Computed values

We ran HSE06+rVV10 on r2SCAN+rVV10 geometries on Fe adatom on a free-standing 1H-WS2 monolayer with a V_S2 column vacancy (top and bottom S of the same column missing) (remark: the same calculation in r2SCAN+rVV10 missed its lab check) and found that its binding energy (at its deepest site, against the free atom, positive if bound) is 2.84 eV, its energy relative to the free atom (at the transition state for passing through) is 1.03 eV, its energy relative to an adatom on the pristine sheet (at its deepest site) is -2.22 eV and its energy relative to an adatom on the pristine sheet (at the transition state for passing through) is 1.66 eV.